Calculated properties

When gaseous Zr(NHMe)(NMe2)3 (name: tris(dimethylamido)(methylamido)zirconium) is calculated with binary-encounter-Bethe (BEB) theory on Hartree-Fock orbitals with an ωB97M-V threshold (remark: not checked against measurements), the total electron-impact ionization cross section at 8 eV is 0.119 Å², the total electron-impact ionization cross section at 10 eV is 0.846 Å², the total electron-impact ionization cross section at 12 eV is 2.10 Å², the total electron-impact ionization cross section at 15 eV is 4.85 Å², the total electron-impact ionization cross section at 20 eV is 11.6 Å² and the total electron-impact ionization cross section at 30 eV is 22.0 Å².
When gaseous Sn(OtBu) (name: (tert-butoxo)tin) is calculated with binary-encounter-Bethe (BEB) theory on G0W0 levels//ωB97X-D3(BJ) (remark: not checked against measurements), the total electron-impact ionization cross section at 8 eV is 0.464 Å², the total electron-impact ionization cross section at 10 eV is 1.05 Å², the total electron-impact ionization cross section at 12 eV is 1.93 Å², the total electron-impact ionization cross section at 15 eV is 3.95 Å², the total electron-impact ionization cross section at 20 eV is 8.06 Å² and the total electron-impact ionization cross section at 30 eV is 13.5 Å².
We ran binary-encounter-Bethe (BEB) theory on G0W0 levels//ωB97X-D3(BJ) on gaseous NiMe (name: methylnickel) (remark: not checked against measurements) and found that its total electron-impact ionization cross section at 8 eV is 0.0204 Å², its total electron-impact ionization cross section at 10 eV is 0.261 Å², its total electron-impact ionization cross section at 12 eV is 0.745 Å², its total electron-impact ionization cross section at 15 eV is 1.66 Å², its total electron-impact ionization cross section at 20 eV is 3.18 Å² and its total electron-impact ionization cross section at 30 eV is 5.28 Å².
We ran binary-encounter-Bethe (BEB) theory on G0W0 levels//ωB97X-D3(BJ) on gaseous W(NH2)3 (name: triamidotungsten) (remark: not checked against measurements) and found that its total electron-impact ionization cross section at 8 eV is 0.143 Å², its total electron-impact ionization cross section at 10 eV is 1.02 Å², its total electron-impact ionization cross section at 12 eV is 2.42 Å², its total electron-impact ionization cross section at 15 eV is 4.50 Å², its total electron-impact ionization cross section at 20 eV is 7.90 Å² and its total electron-impact ionization cross section at 30 eV is 12.2 Å².
We ran binary-encounter-Bethe (BEB) theory on G0W0 levels//ωB97X-D3(BJ) on gaseous Pt(MeCp)Me3 (name: trimethyl(methylcyclopentadienyl)platinum) (remark: not checked against measurements) and found that its total electron-impact ionization cross section at 8 eV is 0.0123 Å², its total electron-impact ionization cross section at 10 eV is 0.946 Å², its total electron-impact ionization cross section at 12 eV is 2.56 Å², its total electron-impact ionization cross section at 15 eV is 6.33 Å², its total electron-impact ionization cross section at 20 eV is 13.7 Å² and its total electron-impact ionization cross section at 30 eV is 23.9 Å².
We ran binary-encounter-Bethe (BEB) theory on Hartree-Fock orbitals with an ωB97M-V threshold on gaseous Hf(NMe2)3(OH) (name: tris(dimethylamido)(hydroxo)hafnium) (remark: not checked against measurements) and found that its total electron-impact ionization cross section at 8 eV is 0.0748 Å², its total electron-impact ionization cross section at 10 eV is 1.06 Å², its total electron-impact ionization cross section at 12 eV is 2.14 Å² and its total electron-impact ionization cross section at 15 eV is 4.58 Å².
When gaseous Mo(PhEt)(CO)3 (name: tricarbonyl(ethylbenzene)molybdenum) is calculated with binary-encounter-Bethe (BEB) theory on G0W0 levels//ωB97X-D3(BJ) (remark: not checked against measurements), the total electron-impact ionization cross section at 8 eV is 0.498 Å², the total electron-impact ionization cross section at 10 eV is 1.86 Å², the total electron-impact ionization cross section at 12 eV is 3.33 Å², the total electron-impact ionization cross section at 15 eV is 6.34 Å², the total electron-impact ionization cross section at 20 eV is 13.6 Å² and the total electron-impact ionization cross section at 30 eV is 24.3 Å².
We ran binary-encounter-Bethe (BEB) theory on G0W0 levels//ωB97X-D3(BJ) on gaseous SnH2(py) (name: dihydrido(pyridine)tin) (remark: not checked against measurements) and found that its total electron-impact ionization cross section at 8 eV is 0.274 Å², its total electron-impact ionization cross section at 10 eV is 1.31 Å², its total electron-impact ionization cross section at 12 eV is 2.82 Å², its total electron-impact ionization cross section at 15 eV is 5.26 Å², its total electron-impact ionization cross section at 20 eV is 9.32 Å² and its total electron-impact ionization cross section at 30 eV is 14.7 Å².